r2SCAN predicts that NaScSi2O6 pyroxene has a G of 64.3 GPa, a Young's modulus of 162 GPa, a ν of 0.26, a theoretical density of 3.21 g/cm^3, a bulk modulus of 110 GPa and an AU of 0.52.